Calculated properties

WC gives LiY3 in P63/mmc a density of states N(E) averaged over approximately E_F ± 0.4 eV of 1.637 states/eV per atom.
r²SCAN gives ordered Mg0.25Zn0.75S0.875Se0.125 in #8 an a-axis length of 26.26 Å, a unit cell dimension b of 3.879 Å and a unit-cell parameter c of 6.728 Å.
r²SCAN predicts that Mn at the Cu position in ZrCuGa in #62 (1 in 8) has an a-axis length of 6.526 Å, a unit cell dimension b of 4.160 Å, a unit-cell parameter c of 7.280 Å, an average distance from the dopant site to its 10 nearest neighbors of 2.784 Å and a relative change in volume per atom of 0.739 %.
HSE gives Pb at the Si position in orthorhombic platinum monosilicide (6.25% Pb) a density of states N(E) averaged over approximately E_F ± 0.4 eV of 0.213 states/eV per atom.
r²SCAN predicts that Y3CuAl3 in #2 has an a-axis length of 4.408 Å, a unit cell dimension b of 5.816 Å and a unit-cell parameter c of 13.64 Å.
HSE gives a (100) slab of LaPd2Sn2 in #12 (8.4 Å film) an E_vac − E_F of 4.1 eV.
TASK gives Si substituting for P (site 4 of 7) in In3Ga4P7 in R3m (14.3% Si) a calculated largest gap near E_F of 0.435 eV and a calculated E_gap (HOMO-LUMO) of 0.000 eV.
r²SCAN gives LaZn4Ga2 in #10 a density of states N(E) averaged over approximately E_F ± 0.4 eV of 0.298 states/eV per atom.